crystal & case & method & remark & result \\
\hline
Ru(dmpd)2 adsorbed on Ru(0001) precovered with 0.6 dmpd per nm² & 1.59 nm² cell, dmpd: 2,4-dimethylpentadienyl & rev-vdW-DF2 & this method missed its lab check on clean surfaces & ΔE$_{ads}$ (negative for stable adsorption) -1.23 eV; weakening of adsorption relative to the clean surface (positive if weaker) 0.22 eV \\
N2O adsorbed on Mo(110) precovered with 4.5 N(CH3)2 per nm² & 1.12 nm² cell & optB88-vdW//rev-vdW-DF2 & the same calculation in rev-vdW-DF2 missed its lab check on clean surfaces; an adsorbed state may be short-lived; it may split as it lands & ΔE$_{ads}$ (negative for stable adsorption) -2.25 eV \\
clean GaN(10$\bar{1}$0) with adsorbed N$_2$O & molecular adsorbate, areal density 1.01 nm⁻² & r²SCAN+rVV10 & not checked against measurements & binding energy to the surface (negative if bound) -1.14 eV \\
Rh(EtCp)(cod) adsorbed on Rh(211) precovered with 1.1 (EtCp) per nm² & 1.78 nm² cell, cod: 1,5-cyclooctadiene & rev-vdW-DF2 & this method missed its lab check on clean surfaces; an adsorbate's ring lies on the surface, and has nearly left its metal & ΔE$_{ads}$ (negative for stable adsorption) -2.64 eV \\